PBEsol predicts that the band of the Si-H stretch of SiH bonded to three Si (2 modes per cell) beside the reacting site before the step PH3(g) → PH2* + H* (at two bonded surface atoms (bare Ge and bare Ge)) on otherwise H-covered Si(110) (1.3 nm² cell) (remark: not checked against measurements) has an out-of-plane IR intensity per cell of 18 km/mol.

rev-vdW-DF2 gives the band of the S-H stretch of SH bonded to Mo (one mode per cell) at the reacting site after the step O-MoCl4* + H2S → O-MoCl3(SH)* + HCl (earlier: MoCl5 binds at O-H and loses Cl as HCl) on α-cristobalite SiO2(101) with 4.9 single silanols per nm² (1.6 nm² cell) (remark: not checked against measurements; the product may have lower forms) an out-of-plane IR intensity per cell of 0.0 km/mol.

PBEsol predicts that the band of the umbrella of CH3 bonded to Al (the lower in wavenumber of 2 such; one mode per cell) at the reacting site after the step O-SiMe3* + Al2Me6 → O-Al2Me5* + SiMe4 (earlier: SiMe3(NMe2) binds at O-H and loses NMe2 as HNMe2) on (0001)-oriented α-Al₂O₃ with a hydroxylated surface (15.3 bridging OH sites/nm²) (slab model with a cell area of 1.4 nm²) (remark: not checked against measurements; the product may have lower forms; rough, from few k-points) has an absolute IR intensity A per cell (E ∥ surface, both directions summed) of 190 km/mol.

r2SCAN+rVV10 predicts that the band of the skeletal bend at Hf bonded to six O (mixed with the Mo-O stretch of O bonded to two Hf and Mo; skeletal bend at Mo bonded to Cl and five O; one mode per cell) at the reacting site before the step O-H* + O-MoO2Cl* → (O)2MoO2* + HCl (earlier: MoO2Cl2 binds at O-H and loses Cl as HCl) on HfO₂(001) (monoclinic, hydroxylated, 7.6 bridging OH/nm²) (slab model with a cell area of 1.1 nm²) (remark: not checked against measurements; less sure, as it couples to atoms that were held) has an out-of-plane IR intensity per cell of 26 km/mol.